- isolated system of one neutral aluminum atom and one neutral ruthenium atom, lowest electronic state found, relative to the separate atoms: scalar-relativistic MP2 (remark: not checked against measurements) V(r = 2 Å) -2.180 eV
- initially bare amorphous InGaZnO4, after adsorbing 1.7 HF per nm², removal of one surface atom as H2O(g), 1.16 nm² cell: RPBE//r²SCAN+rVV10 (remark: not checked against measurements; a rebuilt layer, which a real surface needn't reach; an upper bound; one patch of a glass that a learned potential made) energy of removal at the most favourable site found, using surface ligands where any are needed 2.07 eV